Calculated properties

gaseous YEtCl2, name: dichloro(ethyl)yttrium by ωB97M-V//ωB97X-D3(BJ) → Y 5s share of the extra electron's orbital in the rearranged anion 43 %, Y 4d share of the extra electron's orbital in the rearranged anion 29 %, share of the extra electron's orbital in the rearranged anion that lies outside the free atoms' occupied shells 23 %, root-mean-square radius of the extra electron's orbital in the rearranged anion 2.3 Å
gaseous YHEt2, name: diethylhydridoyttrium by ωB97M-V//ωB97X-D3(BJ) → Y 5s share of the extra electron's orbital in the rearranged anion 35 %, Y 4d share of the extra electron's orbital in the rearranged anion 24 %, share of the extra electron's orbital in the rearranged anion that lies outside the free atoms' occupied shells 33 %, root-mean-square radius of the extra electron's orbital in the rearranged anion 2.7 Å